Task: estimate the r²SCAN result for scheelite-type zirconium germanate.
Answer: magnetization M 0.00 Bohr magnetons per atom

Task: estimate the r²SCAN+rVV10 with HSE06 band edges result for the KYS2(10-14)/BaAgP(11-20) heterojunction.
Answer: valence band lineup (KYS2 measured from BaAgP) -2.03 eV and conduction band lineup (KYS2 measured from BaAgP) 0.483 eV

Q: What does r²SCAN give for η-Hf3N2?
A: The magnetization M is 0.00 Bohr magnetons per atom.

Task: estimate the r²SCAN+rVV10 result for BaSi2-type barium digermanide.
Answer: bulk modulus B 34 GPa